Compound & Symmetry & System & Method & Remark & Result \\
\hline
In4Au8Bi3Sb & Fmm2 & - & r2SCAN meta-GGA & - & electronic density of states near the Fermi level (within about 0.4 eV) 0.379 states/eV per atom; formation energy referenced to the Pmma phases of InAu$_{2}$Bi and InAu$_{2}$Sb -1.546 meV/atom \\
tetragonal VIr & - & - & DFT-LDA & - & electronic density of states near the Fermi level (within about 0.4 eV) 1.061 states/eV per atom \\
Zr$_{3}$In$_{2}$Al & P4/mmm & Zn$_{Al}$, 1 out of 4 & r²SCAN+SOC & - & electronic density of states near the Fermi level (within about 0.4 eV) 0.630 states/eV per atom \\
HfMn & Fd-3m & Y$_{Hf}$, 1 out of 12 & r2SCAN meta-GGA & doubtful: two programs disagree under PBEsol & electronic density of states near the Fermi level (within about 0.4 eV) 0.859 states/eV per atom; maximum local spin moment 3.467 Bohr magnetons \\